Computed values

When monoclinic Ba2Mg4Se5S (C2) is calculated with rMS-RPBEl, the formation energy is -1.53 eV per atom.

When tetragonal CaNiMnGe2 (I-4m2) is calculated with HSE06 hybrid DFT, the calculated band gap is 0.00 eV.

When cubic CaSiO3 perovskite (Pm-3m) (+4.5% biaxial strain in the (110) plane, other dimensions held) is calculated with rigid-ion Morse (force field), the lowest optical phonon at the zone centre (negative if imaginary) is -76.27 cm⁻¹.

We ran HSE06+D3(BJ) on AlGeTe (R-3m) and found that its calculated band gap is 1.16 eV.

We ran HSE06 hybrid DFT on AlSnTe3 (P-31m) (+2% biaxial strain in the (0001) plane, other dimensions held) and found that its calculated band gap is 0.80 eV.

When monoclinic Nb5V (C2/m) is calculated with DFT (PBEsol), the density of states within about 0.2 eV of the Fermi level is 1.515 states/eV per atom.

We ran HSE06+D3(BJ) on monoclinic In2Ga2TeSeS2 (Cm) and found that its formation energy is -0.60 eV per atom.

We ran DFT (PBEsol) on monoclinic Hf4InGa (C2/m) and found that its lowest optical phonon at the zone centre (negative if imaginary) is 51.52 cm⁻¹.

We ran HSE06 hybrid DFT on tetragonal LaScZn2 (P4/mmm) (remark: without LO-TO splitting) and found that its highest zone-center phonon is 189 cm⁻¹.

In the lab, BeO (P63mc) shows a band gap of 10.6 eV. We ran evGW0@PBEsol on BeO (F-43m) and found that its calculated band gap is 9.73 eV.

When hexagonal ScCd2 (P6/mmm) is calculated with r2SCAN meta-GGA, the elastic Debye temperature is 282.4 K.

When tetragonal Zr2Ti2GeSi (P4mm) (-1% isotropic strain within the (001) plane) is calculated with OFR2, the density of states within about 0.2 eV of the Fermi level is 0.845 states/eV per atom, the energy relative to the unstrained cell is 3.101 meV/atom and the mean in-plane stress, positive in tension is -2.781 GPa.